Simulation summary

Q: What does r2SCAN+rVV10 give for Tl4HfS4 [P-1]?
A: The average Bader charge of Tl is 0.55 e, the average Bader charge of Hf is 2.24 e and the average Bader charge of S is -1.11 e.

Task: estimate the r2SCAN+U shifted to the HSE06 gap result for CsUBr5 [C2/c].
Answer: static index of refraction (electronic only) 1.79, ε_∞ 3.19, n at 589 nm 1.83, optical anisotropy Δn in the long-wavelength limit 0.066, birefringence at 589 nm 0.077 and Abbe value 23

Task: estimate the r2SCAN+rVV10 result for Tl2AgIrCl6 [Fm-3m].
Answer: DOS-weighted average of E − E_VBM over occupied Ir 5d states -2.10 eV, per-atom electron population of the occupied Cl(3p) states 5.4 and DOS-weighted average of E − E_VBM over occupied Cl 3p states -3.17 eV

Q: What does r2SCAN give for ZrVCo [Imma]?
A: The largest sphere-integrated spin magnetic moment is 0.42 Bohr magnetons, the average spin splitting in the highest 1 eV of occupied states is 0.044 eV, the average spin splitting in the lowest 1 eV of unoccupied states is 0.052 eV and the energy by which the best altermagnetic configuration is favored over the best non-altermagnetic one is -3.4 meV per magnetic atom.

Q: What does r2SCAN give for ZrTa3 [Cmmm] (remark: metallic, and in good metals electrons carry most of the heat)?
A: The ratio of bulk modulus to shear modulus is 3.39, the longitudinal speed of sound is 4.03 km/s, the transverse elastic wave velocity v_t is 1.85 km/s, the Debye velocity is 2.09 km/s, the Debye temperature is 233 K and the amorphous limit of the lattice thermal conductivity is 0.60 W m⁻¹ K⁻¹.

Task: estimate the r2SCAN shifted to the HSE06 gap result for RbTaWO6 [Imma].
Answer: real part of the refractive index for E ∥ a at 589 nm 2.17, index of refraction for b-polarized light (589 nm) 2.18 and index of refraction along c at a wavelength of 589 nm 2.18

Task: estimate the r2SCAN result for Sc2MgSn2 [P4/mbm].
Answer: spectral reflectance R(λ) at 450 nm 48 %, spectral reflectance R(λ) at 550 nm 52 %, spectral reflectance R(λ) at 633 nm 51 % and spectral reflectance R(λ) at 650 nm 51 %

Q: What does r2SCAN give for Ga4Al5 [Cmmm]?
A: The closest Ga–Al contact distance is 2.74 Å and the shortest Al–Al distance is 2.80 Å.

Task: estimate the r2SCAN result for GdY2Mg3ZnTl2 [Amm2].
Answer: electric field gradient (EFG) V_zz at zinc nuclei -1.72 ×10²¹ V/m², zinc electric field gradient (EFG) asymmetry parameter 0.14, magnitude of e²qQ/h at the Zn site 5.07 MHz, highest NQR transition frequency for Zn 1.51 MHz, electric field gradient (EFG) V_zz at thallium nuclei -21.7 ×10²¹ V/m² and thallium electric field gradient (EFG) asymmetry parameter 0.08

Task: estimate the r2SCAN+rVV10 result for C6H9NO5S [P2_1].
Answer: energy above the convex hull 155 meV/atom, cohesive energy of the solid 4.64 eV per atom and crystallographic density D_x 1.74 g/cm3

Task: estimate the r2SCAN result for SrMg2RhGa [P4/mmm].
Answer: modulus of rigidity 24.7 GPa, tensile modulus 64.6 GPa, Poisson's ratio 0.31, crystallographic density D_x 4.28 g/cm3, incompressibility K 56.0 GPa and universal elastic anisotropy (A_U) 6.0

Q: What does r2SCAN give for VMnIr6 [P-6m2]?
A: The total DOS at the Fermi energy calculated with SOC is 0.65 per eV per atom and the atomization energy per atom with SOC is 6.15 eV per atom.

Task: estimate the r2SCAN result for Li2BaPa2O7 [I4/mmm].
Answer: formation energy from the elements -3.31 eV per atom

Task: estimate the r2SCAN+rVV10 result for C6H4Cl3CsN2O3 [P2_1/m].
Answer: per-atom electron population of the occupied N(2p) states 3.8, DOS-weighted average of E − E_VBM over occupied N 2p states -5.06 eV, per-atom electron population of the occupied H(1s) states 0.4, DOS-weighted average of E − E_VBM over occupied H 1s states -7.64 eV, per-atom electron population of the occupied Cl(3p) states 5.0 and DOS-weighted average of E − E_VBM over occupied Cl 3p states -3.77 eV

Q: What does r2SCAN+rVV10 give for CsSbH2Br8 [P-1]?
A: The density-of-states mass of conduction electrons is 6.3 m0, the N_C (300 K) is 3.9e+20 per cm³, the energy separation between the two lowest conduction bands is 3.12 eV, the hole effective mass m_p* is 2.2 m0, the hole DOS mass m_dh is 5.1 m0 and the N_v at 300 K is 2.9e+20 per cm³.

Q: What does r2SCAN shifted to the HSE06 gap give for Na2GaBS4 [I-4]?
A: The ordinary index n_o at 589 nm (E ⊥ c) is 2.27 and the index of refraction along c at a wavelength of 589 nm is 2.21.

Task: estimate the r2SCAN result for Ti3NbFe4 [P4/mmm].
Answer: abs. cross section per particle volume (small sphere in water, 400–700 nm) 12 μm²/μm³ and abs. cross section per particle volume (small sphere in water, 700–1350 nm) 5.8 μm²/μm³

Task: estimate the r2SCAN result for Sc2RhPd5 [Pbam].
Answer: electronic density of states at the Fermi level N(E_F) 0.80 per eV per atom

Task: estimate the r2SCAN result for Zr2TiRh3 [Immm].
Answer: modulus of rigidity 63.7 GPa, tensile modulus 171 GPa, Poisson's ratio 0.34, crystallographic density D_x 8.79 g/cm3, incompressibility K 181 GPa and universal elastic anisotropy (A_U) 0.54

Q: What does r2SCAN+rVV10 give for Ba2Pd2Sb [C2/c]?
A: The Ba 5d contribution to N(E_F) in states per eV per Ba atom is 0.42, the Pd 4d contribution to N(E_F) in states per eV per Pd atom is 0.29, the Sb 5s contribution to N(E_F) in states per eV per Sb atom is 0.030 and the Sb 5p contribution to N(E_F) in states per eV per Sb atom is 0.77.

Task: estimate the r2SCAN+rVV10 result for FrYbS2 [R-3m].
Answer: formation energy from the elements -1.89 eV per atom

Q: What does r2SCAN give for NbMn4Ga [F-43m]?
A: The calculated E_gap is 0.00 eV.

Q: What does r2SCAN+U give for Sr4FeNbO8 [Cmmm]?
A: The calculated minimum direct band gap is 2.16 eV.

Q: What does r2SCAN+rVV10 give for Al7Te10 [R32]?
A: The electron population outside the atomic regions per formula unit is 0.32.